crystal  case  functional  remark  result
interstitial C at the Σ5 (310)[001] symmetric tilt grain boundary in θ-CuAl2  most stable interstitial site, one solute atom per 0.91 nm²  DFT (r2SCAN)  not checked against measurements  ΔE_seg (bulk interstitial reference in CuAl2, negative = segregation favored) -0.29 eV
interstitial C at the metastable form of the coincidence interface of Al-terminated θ-CuAl2(001) with N-terminated WC-type TaN(0001)  one solute atom per 1.08 nm², matched at 3:15 surface cells, rotated by 15°, TaN strained by 0.1% and -3.7%  RPBE  not checked against measurements; an idealized interface, with no sites tried inside the TaN; the clean interface may be only metastable; a lower structure may exist  ground-state-site segregation energy from an interstitial site in bulk CuAl2 (negative if energetically favourable) -0.38 eV